transition-state theory on r2SCAN+rVV10 gives the reaction O-[C4H12NSi]* + HfCpCl3 → O-Hf(C5H5)Cl2* + [C4H12NSi]Cl (HfCpCl3 = trichloro(cyclopentadienyl)hafnium) at a full inhibitor layer of bis(dimethylamino)dimethylsilane (bound by SiMe2(NMe2)2 + H* → SiC4H12N* + C2H7N; 2.1 per nm²) on a-SiO$_{2}$ (4.1 OH/nm²) (at a gas pressure of 10 Pa, in a 1.45 nm² simulation cell) (remark: not checked against measurements; one patch of a glass that a learned potential made; the slab has a lower form; with estimated vibrations) a log10 of the net turnover frequency in s⁻¹ at 150 °C, neglecting competing reactions of -21.7, a log10 of the net turnover frequency in s⁻¹ at 250 °C, neglecting competing reactions of -18.0 and a log10 of the net turnover frequency in s⁻¹ at 350 °C, neglecting competing reactions of -15.6.
transition-state theory on ωB97M-V//r2SCAN+rVV10 predicts that the reaction O-H* + HfCl4 → O-HfCl3* + HCl at a full inhibitor layer of bis(dimethylamino)dimethylsilane (bound by SiMe2(NMe2)2 + H* → SiC4H12N* + C2H7N; 2.0 per nm²) on beta-Si$_{3}$N$_{4}$ (0001) with 6.0 OH and 6.0 NH groups per nm² (at a gas pressure of 10 Pa, in a 1.50 nm² simulation cell) (remark: not checked against measurements; the slab has a lower form; with estimated vibrations) has a log10 of the net turnover frequency in s⁻¹ at 150 °C, neglecting competing reactions of -5.6, a log10 of the net turnover frequency in s⁻¹ at 250 °C, neglecting competing reactions of -4.7 and a log10 of the net turnover frequency in s⁻¹ at 350 °C, neglecting competing reactions of -4.1.
transition-state theory on optB88-vdW//r2SCAN+rVV10 predicts that the reaction MoOCl4* + H2 → MoHCl4(OH)* on amorphous Al2O3 with 7.2 OH per nm², carrying the product of MoCl5 → MoCl4* + Cl* (with one of the surface's O pulled off it and onto the Mo in the product's settled form, so that the unit has no bond to the surface) (at a gas pressure of 10 Pa, in a 1.11 nm² simulation cell) (remark: not checked against measurements; one patch of a glass that a learned potential made; the precursor's own reaction is doubtful; the product can fall back, so it assumes a further step that takes 1 s; the slab has a lower form; with estimated vibrations) has a log10 of the net turnover frequency in s⁻¹ at 150 °C, neglecting competing reactions of -23.8, a log10 of the net turnover frequency in s⁻¹ at 250 °C, neglecting competing reactions of -21.4, a log10 of the net turnover frequency in s⁻¹ at 350 °C, neglecting competing reactions of -19.8 and a log10 of the net turnover frequency in s⁻¹ at 450 °C, neglecting competing reactions of -18.7.